DFT results

ordered Rb₀.₈Cs₀.₂H [R3̄m] was studied in PET-MAD-S 1.6 (machine-learned potential), where its mean atomic volume equals 27.7 Å3/atom.